DFT results

- wurtzite AlN (P63mc), interstitial C, charge +2, C3v symmetry: HSE06 at r2SCAN's lattice bond length C-N (at the defect) 1.176 Å
- aqueous oxidation of the Si-H bond of Si(SiH3)3-H (a cluster model of silicon) by H2O2 with HCl, 3 additional explicit water molecules, 1 M preassociated etchant, single-step oxidation: ωB97M-V/SMD//B3LYP-D4 (remark: this method missed its lab check; probably too high, as this functional overestimates saddles with a long O-O bond) gas-phase electronic part of the Gibbs energy barrier at 25 °C 58.5 kJ/mol, continuum solvation part of the Gibbs energy barrier at 25 °C 36.1 kJ/mol, zero-point part of the Gibbs energy barrier at 25 °C -6.4 kJ/mol, thermal enthalpy part of the Gibbs energy barrier at 25 °C 3.0 kJ/mol, entropic (-TΔS) part of the Gibbs energy barrier at 25 °C 47.9 kJ/mol